According to AM05, Ag2PbAsI (P3m1, no. 156) has a mean electron mass of 0.12 m_e.